DFT results

Calculations on Ni on Ta's site in Ba3CdTa2O9 (space group P-3m1) (in the growth that favours it most) with r2SCAN with HSE06 band edges yield a midgap formation energy of 0.47 eV.
With r2SCAN with HSE06 band edges, we obtain for interstitial strontium in barium strontium oxide Ba3Sr4O7 (space group Immm, No. 71) (defect formation energy minimized over growth conditions) (remark: further charges may be stable) a midgap formation energy of 1.83 eV.